Computed values

HSE06 hybrid DFT run on RaB2PbO6 in R-3, neutral Cu interstitial, 30-atom cell finished: calculated highest occupied to lowest unoccupied eigenvalue gap = 0.000 eV
r2SCAN meta-GGA run on AgMnO2 in C2/m, monoclinic, neutral vacant O site, 36-atom simulation cell (remark: not the ground state) finished: calculated highest occupied to lowest unoccupied eigenvalue gap = 0.167 eV
DFT (PBEsol) run on TaIrCoAl in R3m, rhombohedral finished: calculated highest occupied to lowest unoccupied eigenvalue gap = 0.000 eV
M06-SX run on NaLi2CrO4 in I-42m, tetragonal, Ca-for-Na substitution, 1 out of 4 finished: calculated highest occupied to lowest unoccupied eigenvalue gap = 0.000 eV, total spin magnetic moment of the cell = 5 μB, largest atomic spin magnetic moment = 1.573 μB